Simulation summary

formula & space group & system & method & result \\
\hline
rhombohedral GaAsO3 & R3m & - & HSE06+BSE & refractive index at 589 nm with excitons 2.108 \\
SiGe4C & Cm & - & revTPSS & density of states within about 0.4 eV of the Fermi level 0.071 states/eV per atom \\
cubic intermetallic NaLiAgBi & F-43m & on the lattice of NaLiAgSb & DFT-LDA & lowest optical phonon at the zone centre (negative if imaginary) 112.5 cm⁻¹ \\
SrRh2SiAs & I4mm & - & GGA-PBEsol & bulk modulus 97 GPa \\
rhombohedral LuIn3C6N12 & R3 & - & r2SCAN meta-GGA & hole mass (harmonic mean over directions) 1.575 m_e; highest zone-centre vibration of the computed cell 2262 cm⁻¹; energy of mixing from Lu2C3N6 and In2C3N6 in the R-3c structure 4.869 meV/atom \\
orthorhombic TiSiC2 & Pmn2_1 & - & PET-MAD-S 1.6 (machine-learned potential) & volume 11.7 Å³/atom \\
tetragonal intermetallic ZrPt6Al & P4/mmm & - & DFT-LDA & density of states within about 0.2 eV of the Fermi level 0.512 states/eV per atom \\
rhombohedral ordered Ba0.5Sr0.5S0.5Te0.5 & R3m & - & PET-MAD-S 1.6 (machine-learned potential) & elastic constant C44 31.58 GPa; Poisson's ratio (Hill average) 0.248; longitudinal speed of sound in a polycrystal 3.967 km/s; transverse speed of sound in a polycrystal 2.298 km/s; elastic Debye temperature 232.2 K \\
tetragonal intermetallic BaCuZn3 & I4mm & - & HSE06 hybrid DFT & volume 22.1 Å³/atom \\
HfZr2Pt3In3 & Amm2 & - & GGA-PBEsol & elastic Debye temperature 273.7 K \\
cubic intermetallic NiPt3Al8 & Pm-3m & - & r2SCAN meta-GGA & formation energy -0.83 eV/atom \\
tetragonal ordered Hg0.2Zn0.8S & I-4 & - & HLE17 & mean electron effective mass 0.24 m_e \\